CF<sub>4</sub> adsorbed on OH-terminated amorphous SiO<sub>2</sub> (4.1 OH nm⁻²) (undissociated, 0.69 molecules/nm²) was studied in r²SCAN+rVV10 (remark: one small patch, and a learned potential made the glass; the surface is metastable, as it has a lower form), where its shortest nonbonded F···O distance between adsorbate F and surface O equals 2.97 Å and its largest change in C–F bond distance upon adsorption equals 0.010 Å.